Calculated properties

Task: estimate the DFT-r2SCAN result for Ga₂GeSe in I-42d.
Answer: Eb (hydrogenic donor) 2.9 meV, orbit radius of a donor electron in the hydrogenic model 158.6 Å and effective static dielectric constant seen by a point charge 15.9

Q: What does DFT-r2SCAN give for perovskite SrFeO₃?
A: The mean atomic volume is 11.2 Å3/atom.

Q: What does DFT-r2SCAN give for Cu₈Ti₁₅SiO₄₀ in P1?
A: The formation energy is -2.60 eV/atom.

Q: What does DFT-r2SCAN give for the (021) intermetallic Sc₂Zn₂Al surface in Cmmm?
A: The γ_surf is 1.44 J m-2.

Task: estimate the a hydrogen-like model (on r2SCAN's band mass) result for the point defect Ga(Ti) in titanium tin selenide (TiSnSe₃) in Pnma (remark: a hydrogen-like estimate).
Answer: deepest defect level measured from the nearest band edge 0.00 eV and EA − EV for Ga 0.00 eV

Task: estimate the r2SCAN+U+rVV10 result for BaGd2NiO5 in Immm.
Answer: net magnetization 0.00 μB/atom

Q: What does a hydrogen-like model (on r2SCAN+rVV10's band mass) give for the point defect Sb(Se) in Ge₂As₂Se₅ in P-3m1 (remark: a hydrogen-like estimate)?
A: The deepest defect level measured from the nearest band edge is 0.00 eV and the EA − EV for Sb is 0.00 eV.

Q: What does DFT-r2SCAN give for Y2N in R-3m?
A: The elongation of the Wulff polyhedron is 1, the Wulff shape flatness is 1.146, the Wulff area fraction of the main facet family is 39 %, the Wulff-shape surface energy Σγ_hkl A_hkl/ΣA_hkl is 1.08 J m-2, the formation energy E_f of 5 nm NPs is -1.043 eV/atom and the sphericity of the Wulff shape is 0.92.

Q: What does DFT-r2SCAN give for CaTaO₂N in Pna2₁?
A: The rigidity modulus is 104 GPa and the Young's modulus is 256 GPa.

Task: estimate the r2SCAN+rVV10 result for half-Heusler ZrRuSb.
Answer: formation energy -0.65 eV/atom

Task: estimate the r2SCAN+rVV10 result for scandium bismuth selenide (Sc₃Bi₂Se) in P6₃/mmc.
Answer: mass density 6.99 g/cm3, decomposition energy ΔEd (compound minus competing phases) 53 meV per atom, cohesive energy per atom 4.55 eV/atom and density of states at the Fermi level 0.40 per eV per atom

Q: What does DFT-r2SCAN give for cobalt gallium germanide (Co₄GaGe₃) in R3?
A: The net magnetization is 0.38 μB/atom.

Q: What does DFT-HSE06 give for Lu₂Se₂S in Immm?
A: The calculated electronic band gap is 1.67 eV.

Task: estimate the the study of a defect (r2SCAN, against HSE06's band edges) result for interstitial Cu in ZrSn2O6 in P-31m.
Answer: mid-gap defect formation energy in the most favourable chemical-potential limit 1.04 eV and E_f(Cu_i) at EF = E_VBM + Eg/2 with μ_Cu at its elemental value 1.04 eV

Q: What does DFT-r2SCAN give for Ca₂AgSbO₆ in P2₁/m?
A: The mean atomic volume is 12.8 Å3/atom.

Task: estimate the a hydrogen-like model (on r2SCAN+rVV10's band mass) result for the point defect Znᵢ in cadmium zinc selenide (Cd₃ZnSe₄) in P-43m (remark: a hydrogen-like estimate).
Answer: EC − ED (DD-RSH-CAM) 0.02 eV and deepest defect level from the nearest band edge (DD-RSH-CAM) 0.07 eV